Computed values

[transition-state theory on ωB97M-V//r²SCAN+rVV10] a-SiO2 slab with 4.1 surface OH per nm², tetrakis(dimethylamido)molybdenum adsorbed, 1.45 nm² cell (remark: not checked against measurements; one patch of a glass that a learned potential made; the slab has a lower form): Arrhenius desorption activation energy of the intact molecule at 250 °C = 1.22 eV, 150 °C rate constant for desorption as the intact molecule, as log10(k/s⁻¹) = 5.1, 250 °C rate constant for desorption as the intact molecule, as log10(k/s⁻¹) = 7.9, 350 °C rate constant for desorption as the intact molecule, as log10(k/s⁻¹) = 9.8, 450 °C rate constant for desorption as the intact molecule, as log10(k/s⁻¹) = 11.1
[transition-state theory on optB88-vdW//r²SCAN+rVV10] clean Mo(110), reaction Mo(NMe2)4 → C8H23MoN4* + H* (by C-H scission; Mo(NMe2)4 = tetrakis(dimethylamido)molybdenum) at a full inhibitor layer of acetic acid (bound by AcOH → C2H3O* + O* + ½ H2; 3.9 per nm²), 1.54 nm² cell, gas at 10 Pa (remark: not checked against measurements; an unconfirmed saddle; with estimated vibrations): log10 γ (γ = reaction probability per collision) at 250 °C = -7.9
[PBE0-D3(BJ)//ωB97X-D3(BJ)] gas-phase EI fragmentation WF5Cl + e⁻ → [WF5]⁺ + Cl + 2e⁻ (remark: not checked against measurements): thermochemical onset at 0 K = 12.29 eV
[scalar-relativistic ωB97M-V] aluminum–sulfur neutral-atom pair in isolation, lowest electronic state found, relative to the separate atoms (remark: not checked against measurements): interaction energy at a separation of 0.125 Å = 10567.1 eV, interaction energy at a separation of 0.15 Å = 7758.4 eV, interaction energy at a separation of 0.2 Å = 4523.9 eV, interaction energy at a separation of 0.25 Å = 2842.2 eV, interaction energy at a separation of 0.3 Å = 1907.1 eV, interaction energy at a separation of 0.35 Å = 1357.3 eV
[r²SCAN+rVV10] amorphous Al2O3 with 7.2 OH per nm², carrying the product of MoCl5 → MoCl4* + Cl* (with one of the surface's O pulled off it and onto the Mo in the product's settled form, so that the unit has no bond to the surface), reaction MoOCl4* + H2 → MoHOCl3* + HCl, 1.11 nm² cell (remark: not checked against measurements; one patch of a glass that a learned potential made; the precursor's own reaction is doubtful; the slab has a lower form): energy barrier with respect to the adsorbed state = 1.01 eV, apparent barrier (transition state vs. separated reactants) = 0.95 eV, ΔE_rxn (separated reactants → adsorbed products) = 0.83 eV, energy of the separated products relative to the separated reactants = 1.34 eV, energy required to desorb the gaseous product = 0.51 eV
[harmonic transition-state theory on rev-vdW-DF2] splitting of Al(CH3)2ClF* into Al(CH3)ClF* and CH3* on the Al3Ti(110) surface with aluminum as the outermost layer (remark: this method missed its lab check on barriers): log10 k_fwd (s⁻¹) at 200 °C = 2.2, log10 k_fwd (s⁻¹) at 300 °C = 3.8, log10 k_fwd (s⁻¹) at 400 °C = 5.0, log10 kb (s⁻¹ per site, unit coverages) at 300 °C = 2.6
[r²SCAN+rVV10] clean Ru(0001), Si atom (in C3H9Si; bonded to 3 C, and to Ru of the surface) of the adsorbed product of the step SiMe3(NMe2) → SiMe3* + NMe2*, coverage 0.99 per nm² (remark: the product may have lower forms): shortest Si–C bond length = 1.89 Å, longest Si-C bond distance = 1.90 Å, silicon–ruthenium bond distance to the surface = 2.44 Å, Δz above the uppermost heavy atom of the adsorbate-free surface = 2.4 Å
[r²SCAN+rVV10] hydrogen-passivated Si0.5Ge0.5(100)-2×1 surface (one H on each dimer atom), F atom (bonded to Si of the surface; F-surface Si 1.62 Å; one of 2 alike) of reacted ClF3 (split into Cl (on Si) and 3 × F (on Si)), coverage 0.82 per nm² (remark: one random arrangement of the alloy; other products may be lower): Δz above the uppermost heavy atom of the adsorbate-free surface = 0.5 Å